Calculated properties

A neutral B interstitial in TiNbC2 (P4/mmm) (32-atom cell, from the pure elements) was studied in PET-MAD-S 1.6 (machine-learned potential), where its E_f equals 2.00 eV.

Within HSE06, the V_S× defect (site 2 of 5) in ordered CdS0.875Se0.125 (No. 25) (relative to the pure elements, supercell of 32 atoms) (remark: doubtful: it includes the strain energy of another functional's geometry) is found to have an E_f of 3.14 eV.

Within PBEsol, a neutral Sn-on-Pd antisite (site 5 of 5) in TiPd12Sn3 (P4/mmm) (32-atom cell, from the pure elements) is found to have an E_f of 0.89 eV.

A neutral Mo vacancy (site 1 of 7) in WMo15 (Cmmm) (32-atom cell, W-rich) was studied in r2SCAN+SOC (remark: doubtful: it includes the strain energy of another functional's geometry), where its E_f equals 3.23 eV.

The V_Ta× defect (site 1 of 2) in HfTaNbC3 (No. 156) (relative to the pure elements, supercell of 48 atoms) was studied in r2SCAN+rVV10, where its E_f equals 5.75 eV.

A neutral Cu vacancy in CaCuPtO4 (Imma) (28-atom cell, from the pure elements) was studied in r2SCAN, where its E_f equals 2.11 eV.

Within LDA, the V_Al× defect (next to 4 P) in Al8NP7 (No. 115) (relative to the pure elements, supercell of 64 atoms) (remark: doubtful: it includes the strain energy of another functional's geometry) is found to have an E_f of 4.98 eV.

Within HSE06, the V_Cs× defect in CsGaP (No. 71) (relative to the pure elements, supercell of 30 atoms) (remark: doubtful: it includes the strain energy of another functional's geometry) is found to have an E_f of 1.79 eV.

Within r2SCAN, the V_Ni× defect (site 4 of 4) in RhCoNi4Al6 (No. 25) (relative to the pure elements, supercell of 24 atoms) is found to have an E_f of 1.07 eV.

Within LDA, a neutral O interstitial in In6GaSb7 (P1) (28-atom cell, from the pure elements) (remark: doubtful: it includes the strain energy of another functional's geometry) is found to have an E_f of -1.71 eV.

The Pd_Sn× defect in Pd4Sn (No. 43) (30-atom simulation cell, Pd-rich chemical potentials) was studied in r2SCAN, where its E_f equals 0.04 eV.

The P_C× defect (site 2 of 2) in Ti5C3P2 (No. 166) (relative to the pure elements, supercell of 40 atoms) was studied in PET-OMAD-S (machine-learned potential), where its E_f equals 0.59 eV.

Within r2SCAN, the P_In× defect (site 4 of 7) in In7AlPAs7 (No. 25) (relative to the pure elements, supercell of 32 atoms) (remark: doubtful: it includes the strain energy of another functional's geometry) is found to have an E_f of 2.62 eV.

Within r2SCAN, the V_Rh× defect in Zr4RuRh (No. 123) (relative to the pure elements, supercell of 24 atoms) is found to have an E_f of 2.36 eV.

Within PBEsol, the Pt_Ga× defect (site 1 of 3) in Ca2Pt3InGa4 (No. 115) (relative to the pure elements, supercell of 30 atoms) is found to have an E_f of 0.88 eV.

The V_Ge× defect (site 6 of 9) in ordered Ge0.5625Si0.4375 (No. 160) (48-atom simulation cell, Ge-rich chemical potentials) was studied in r2SCAN (remark: doubtful), where its E_f equals 2.73 eV.

Within vdW-DF-cx, a neutral La vacancy in LaYCu2O2Te2 (P4mm) (32-atom cell, from the pure elements) (remark: doubtful: it includes the strain energy of another functional's geometry) is found to have an E_f of 6.78 eV.

Within r2SCAN+SOC, a neutral S-on-Se antisite in Cd2SSe (Pmmn) (32-atom cell, from the pure elements) (remark: doubtful: it includes the strain energy of another functional's geometry) is found to have an E_f of -0.15 eV.

The V_Mo× defect in TiMoAl4 (No. 119) (relative to the pure elements, supercell of 48 atoms) was studied in PBEsol (remark: doubtful: it relaxed to a cell whose proportions differ from the given one's by over 8%), where its E_f equals 0.40 eV.

Within HSE06, the V_Zr× defect in ZrMoSi4C6 (No. 25) (relative to the pure elements, supercell of 48 atoms) (remark: doubtful: it includes the strain energy of another functional's geometry) is found to have an E_f of 3.27 eV.

The Hg_i× defect in CsHgAlF6 (No. 149) (relative to the pure elements, supercell of 27 atoms) was studied in SevenNet-l3i5 (machine-learned potential), where its E_f equals 0.52 eV.

Within SevenNet-0 (machine-learned potential), the Mg_Pd× defect (site 1 of 5) in MgVPd14 (No. 123) (relative to the pure elements, supercell of 32 atoms) is found to have an E_f of -1.87 eV.

The O_i× defect in CaAuBi2 (No. 129) (relative to the pure elements, supercell of 32 atoms) was studied in HSE06 (remark: doubtful: it includes the strain energy of another functional's geometry), where its E_f equals -1.58 eV.

A neutral H interstitial in Ta5AlSi2 (I4/mcm) (32-atom cell, from the pure elements) was studied in r2SCAN+rVV10 (remark: doubtful: it includes the strain energy of another functional's geometry), where its E_f equals -0.51 eV.

Within rev-vdW-DF2, the V_In× defect (site 1 of 2) in Sr9In3O2 (No. 164) (relative to the pure elements, supercell of 28 atoms) is found to have an E_f of 1.97 eV.

A neutral Ga vacancy (site 3 of 4) in Ga7Al3 (P-1) (30-atom cell, Ga-rich) was studied in r2SCAN, where its E_f equals 0.05 eV.

Within PET-OMat-S (machine-learned potential), the Se_S× defect (site 1 of 3) in TaW3S3Se5 (No. 6) (relative to the pure elements, supercell of 24 atoms) (remark: doubtful: it includes the strain energy of another functional's geometry) is found to have an E_f of 0.48 eV.

Within r2SCAN+rVV10, the H_i× defect in Cd7HgSe7Te (No. 8) (relative to the pure elements, supercell of 32 atoms) (remark: doubtful: it includes the strain energy of another functional's geometry) is found to have an E_f of 1.38 eV.

The V_Co× defect in CeCo3B2 (No. 191) (relative to the pure elements, supercell of 36 atoms) was studied in PBEsol, where its E_f equals 2.74 eV.

Within r2SCAN+D3(BJ)-ATM, the Zr_Pd× defect (site 2 of 5) in ZrPd14In (No. 123) (relative to the pure elements, supercell of 32 atoms) is found to have an E_f of -3.18 eV.

Within PET-MAD-S 1.6 (machine-learned potential), the Nb_Ta× defect in TaNbCN (No. 186) (relative to the pure elements, supercell of 32 atoms) is found to have an E_f of 0.06 eV.

A neutral Ti vacancy (site 1 of 2) in HfTi3Si4 (Pmc21) (32-atom cell, from the pure elements) was studied in r2SCAN+SOC (remark: doubtful: it includes the strain energy of another functional's geometry), where its E_f equals 3.52 eV.